Simulation summary

| Formula | Symmetry | Case | Method | Remark | Result |
|---|---|---|---|---|---|
| MgRuPdIn | F-43m | -0.8% biaxial strain parallel to (111) | DFT-PBEsol | - | DOS within ~0.2 eV of EF 0.417 states/eV per atom; Fermi velocity averaged over the Fermi surface 5.556 10⁵ m/s; strain energy Es 1.926 meV per atom; mean in-plane stress (negative in compression) -2.498 GPa |
| MgRh2In | Fm-3m | cell parameters taken from MgNi2In | DFT-HSE06 | - | DOS within ~0.2 eV of EF 0.241 states/eV per atom; Fermi velocity averaged over the Fermi surface 9.361 10⁵ m/s |
| MgGe2HgTe4 | P2/m | - | DFT-r2SCAN | - | DOS within ~0.2 eV of EF 0.250 states/eV per atom; modulus of rigidity (Hill average) 22.08 GPa; VRH-averaged elastic modulus E 57.91 GPa; Poisson's ratio from the Hill-averaged bulk and shear moduli 0.311; isotropic aggregate VP 3.457 km/s; polycrystalline transverse sound velocity 1.811 km/s |
| ScIrCo4 | F-43m | - | DFT-HSE06 | doubtful: the k-mesh, or the interpolation on it, may be too coarse | DOS within ~0.2 eV of EF 0.474 states/eV per atom; near-EF spin polarization -42.75 % |
| anti-CdI2-type dititanium oxide | P-3m1 | under +3% shear between [11-20] and [1-100] | DFT-r2SCAN | - | DOS within ~0.2 eV of EF 0.326 states/eV per atom; Fermi velocity averaged over the Fermi surface 4.155 10⁵ m/s; strain energy Es 4.499 meV per atom; tangential stress 3.940 GPa |
| Nb2CSi | Imm2 | on the lattice of W2CSi | HSE03 | doubtful: the cells may differ in a second way, such as a distortion that only some of them made, so their differences needn't come from the stated change | DOS within ~0.2 eV of EF 0.328 states/eV per atom; Fermi velocity averaged over the Fermi surface 3.932 10⁵ m/s |
| TaTiGeSi3 | C2 | - | DFT-PBEsol | - | DOS within ~0.2 eV of EF 0.258 states/eV per atom; modulus of rigidity (Hill average) 125.3 GPa; VRH-averaged elastic modulus E 300.7 GPa; directionally averaged bare plasma frequency 4.247 eV; directionally averaged resistivity–mean free path product 20.51 10⁻¹⁶ Ω m²; Poisson's ratio from the Hill-averaged bulk and shear moduli 0.200 |
| NiAu2CuSn2 | Immm | - | DFT-PBEsol | - | DOS within ~0.2 eV of EF 0.431 states/eV per atom |
| Sc3Sn | P63/mmc | - | SCAN | - | DOS within ~0.2 eV of EF 1.663 states/eV per atom |
| FeRh3Al2 | P4/mmm | +3% uniaxial strain along [100], other dimensions held | DFT (LDA) | - | DOS within ~0.2 eV of EF 0.593 states/eV per atom; near-EF spin polarization -62.15 %; largest on-site spin moment 3.063 Bohr magnetons |
| KSrHf2O6 | P4/mmm | on the lattice of KSrNb2O6 | optB88-vdW+U | - | DOS within ~0.2 eV of EF 0.568 states/eV per atom |
| LuZrTi2P2 | I4mm | - | r2SCAN+D3(BJ) | - | DOS within ~0.2 eV of EF 0.664 states/eV per atom |
| Y6InBiO2 | Fm-3m | -0.5% axial strain in the [110] direction | DFT-r2SCAN | - | DOS within ~0.2 eV of EF 0.888 states/eV per atom; strain energy Es 0.115 meV per atom; uniaxial normal stress (compression negative) -0.390 GPa |
| Pt2CuAu | I4/mmm | - | OFR2 | - | DOS within ~0.2 eV of EF 0.854 states/eV per atom; Fermi velocity averaged over the Fermi surface 3.837 10⁵ m/s |
| CaAs2 | C2/m | - | HLE17 | - | DOS within ~0.2 eV of EF 0.237 states/eV per atom |
| YAgSi | P63mc | - | DFT-PBEsol | - | DOS within ~0.2 eV of EF 0.181 states/eV per atom; modulus of rigidity (Hill average) 56.55 GPa; VRH-averaged elastic modulus E 142.2 GPa; elastic stiffness coefficient c11 189.2 GPa; elastic stiffness coefficient c12 80.23 GPa; elastic stiffness coefficient c13 61.19 GPa |
| LaZr3N4 | Cmmm | - | DFT-r2SCAN | - | DOS within ~0.2 eV of EF 0.288 states/eV per atom |
| Mg2MoPt3 | P4/mmm | - | DFT-r2SCAN | - | DOS within ~0.2 eV of EF 0.409 states/eV per atom; directionally averaged bare plasma frequency 5.707 eV; basal-plane Drude plasma energy ħω_p 6.198 eV; Drude plasma energy ħω_p along the c axis 4.570 eV; directionally averaged resistivity–mean free path product 11.78 10⁻¹⁶ Ω m²; ρλ figure of merit for basal-plane transport 10.24 10⁻¹⁶ Ω m² |
| ZrTiC2 | P4/mmm | - | WC | - | DOS within ~0.2 eV of EF 0.162 states/eV per atom; Fermi velocity averaged over the Fermi surface 4.949 10⁵ m/s |
| In2Sc2Zr | I4/mmm | - | AM05 | - | DOS within ~0.2 eV of EF 1.058 states/eV per atom |
| BaCd5 | P6/mmm | - | DFT-r2SCAN | doubtful | DOS within ~0.2 eV of EF 0.413 states/eV per atom |
| TiNbWAl | P4mm | pressurized to 2.5 GPa | DFT-HSE06 | - | DOS within ~0.2 eV of EF 0.379 states/eV per atom; Fermi velocity averaged over the Fermi surface 3.073 10⁵ m/s |
| SrPdP | I41md | -1% uniaxial strain along [100] | MS2 | - | DOS within ~0.2 eV of EF 0.416 states/eV per atom; strain energy Es 0.699 meV per atom; uniaxial normal stress (compression negative) -0.878 GPa |
| BaCaAu2Ag2 | P-3m1 | pressurized to 2 GPa | LDA (VWN) | - | DOS within ~0.2 eV of EF 0.299 states/eV per atom |
| MoVSi2 | P2/m | - | DFT (LDA) | - | DOS within ~0.2 eV of EF 0.714 states/eV per atom; Fermi velocity averaged over the Fermi surface 5.077 10⁵ m/s |
| RhCuAl6 | Cmmm | - | rSCAN | - | DOS within ~0.2 eV of EF 0.367 states/eV per atom |
| B2 iron monosilicide | - | +1% biaxial strain parallel to (110) | DFT-r2SCAN | doubtful: the average over energy may be far from the value at the Fermi level itself, and can even change the other way | DOS within ~0.2 eV of EF 0.281 states/eV per atom |
| TaAu3Zn2 | P4/mmm | - | HSEsol | - | DOS within ~0.2 eV of EF 0.313 states/eV per atom |
| CoAl2 | Cmcm | - | DFT-r2SCAN | - | DOS within ~0.2 eV of EF 0.400 states/eV per atom; directionally averaged bare plasma frequency 4.402 eV; directionally averaged resistivity–mean free path product 14.09 10⁻¹⁶ Ω m² |
| Zn4SnSb | P4/mmm | - | vdW-DF2 | doubtful | DOS within ~0.2 eV of EF 0.437 states/eV per atom |
| CuZr2Sb3 | P-4m2 | - | DFT (LDA) | - | DOS within ~0.2 eV of EF 0.584 states/eV per atom |
| Cu2GeS3 (copper germanium sulfide) | Imm2 | - | DFT (LDA) | - | DOS within ~0.2 eV of EF 0.090 states/eV per atom |